Compound; System; Functional; Remark; Nuclear quadrupole interaction constant C_Q(¹¹⁵In) [MHz]
amorphous InGaZnO4 of low density (5.53 g/cm³); In atom (bonded to 6 O at 2.10 to 2.40 Å), defect-free, quenched sample 3; LAK on r2SCAN geometries; "such values missed their lab check, which had only other elements; a learned potential made the glass"; 179